First-principles data

According to r2SCAN+rVV10 with HSE06 band edges, the LiBr(100)/Si(100) heterojunction has a valence band offset ΔE_v (positive if lower in Si) of -1.70 eV and a conduction band offset ΔE_c (positive if lower in Si) of 3.32 eV.

At the r2SCAN+rVV10 with HSE06 band edges level, I-42d AgAlS2(101) on Amm2 BaTiO3(010) shows a valence band offset ΔE_v (positive if lower in BaTiO3) of 2.55 eV and a conduction band offset ΔE_c (positive if lower in BaTiO3) of 2.23 eV.

At the r2SCAN+rVV10 with HSE06 band edges level, the MgF2(110)/HgF2(100) heterojunction, coincidence cell 2 shows a valence band offset ΔE_v (positive if lower in HgF2) of -1.32 eV and a conduction band offset ΔE_c (positive if lower in HgF2) of 5.83 eV.

At the r2SCAN+rVV10 with HSE06 band edges level, the LiTaO3(11-20)/Ba3W2O9(11-20) heterojunction shows a valence band offset ΔE_v (positive if lower in Ba3W2O9) of -1.42 eV and a conduction band offset ΔE_c (positive if lower in Ba3W2O9) of -1.10 eV.